Computed values

ordered Ge0.3Si0.7 [Cm, no. 8] (+1.2% uniaxial strain along [100]) was studied in HSE06@PBE, where its calculated E_gap equals 0.99 eV. Measurements on Ge0.3Si0.7 (alloy, amorphous) find an optical gap of 1.5 eV (film, hydrogenated amorphous alloy).